Computed values

According to optB88-vdW, GaAl2N3 in Imm2 (remark: doubtful) has a hole effective mass mh* harmonically averaged over directions of 0.651 m₀.
According to DFT-PBEsol, SrZn2YTe4 in P2/m has a near-Fermi-level density of states (DOS, window half-width ≈ 0.2 eV) of 0.478 states/eV per atom, an isotropic shear modulus μ (Hill approximation) of 16.55 GPa, a VRH Young's modulus of 44.04 GPa, a Poisson's ratio νH in the Hill approximation of 0.331, a longitudinal wave speed cL in a polycrystal of 3.295 km s⁻¹ and a polycrystalline shear wave velocity of 1.657 km s⁻¹.